Computed values

Formula & Space group & Case & Functional & Remark & Result \\
\hline
LaYLuAlO₆ & R3, No. 146 & - & DFT-r2SCAN & - & mean high-frequency relative permittivity 4.200; long-wavelength refractive index n∞ averaged over polarisation directions 2.049; birefringence Δn (ne − no) -0.103 \\
ordered HgS₀.₅Se₀.₂₅Te₀.₂₅ & I4̄, No. 82 & - & Stillinger-Weber (force field) & - & Hill shear modulus 19.71 GPa; Young's modulus E in the Hill approximation 52.97 GPa; C11 76.16 GPa; C12 46.49 GPa; C13 46.77 GPa; C33 75.89 GPa \\
NaLiSrSiO4 & I-4 & -1% biaxial strain in the (001) plane & B1WC & - & theoretical minimum vertical band gap 6.562 eV \\
ordered Mg₀.₅Zn₀.₅S₀.₇₅Te₀.₂₅ & R3m, No. 160 & biaxially strained by +0.75% in the (0001) plane & DFT-HSE06 & - & theoretical bandgap energy 1.28 eV \\
TiSiC₂ & P6₃mc, No. 186 & at 5 GPa & DFT-r2SCAN & without LO-TO splitting & top zone-centre optical mode 838 cm⁻¹ \\
Ta₃P₅ & Cmcm, No. 63 & +3% biaxial strain in (010), no Poisson relaxation & HISS+SOC & - & theoretical bandgap energy 0.00 eV \\
Li₂CdI₄ & P4̄2m, No. 111 & biaxially strained by +1.2% in the (001) plane & DFT-HSE06 & - & theoretical bandgap energy 3.64 eV \\
CaMgAsCl & R3̄m, No. 166 & at 3 GPa & HSE06+D3 & - & theoretical minimum vertical band gap 3.400 eV \\
Ta₂NbWCu₂ & Cmmm, No. 65 & - & DFT-PBEsol & - & electronic DOS in a window of about ±0.2 eV centered on the Fermi energy 0.644 states/eV per atom; directionally averaged bare plasma frequency 4.041 eV; ρ × λ (directional average) 12.18 10⁻¹⁶ Ω m² \\
RbScGeCl₆ & P312, No. 149 & biaxially strained by -1.5% in the (101̄0) plane & DFT-HSE06 & - & theoretical minimum vertical band gap 4.441 eV; strain energy 0.677 meV per atom; average in-plane stress (tensile positive) -0.231 GPa \\
Zr₂GaN & R3m, No. 160 & - & RPA@r²SCAN & - & ΔHf -1.20 eV per atom \\
Dy₂Ni₂Te & P6̄m2, No. 187 & - & PET-OMat-S (machine-learned potential) & - & cell volume per atom 22.3 Å³ per atom \\